First-principles data

Formula & Symmetry & Case & Theory & Result \\
\hline
D03 Fe$_{3}$Ge & - & +1.2% axial strain in the [111] direction & r²SCAN & lowest zone-centre optic mode frequency (negative when imaginary) 184.1 cm^-1 \\
WMo$_{2}$Se$_{2}$Te$_{4}$ & P3m1 & (0001) in-plane biaxial strain of -1% & r2SCAN+rVV10 & theoretical smallest valence-to-conduction band gap at the same k-point 0.718 eV \\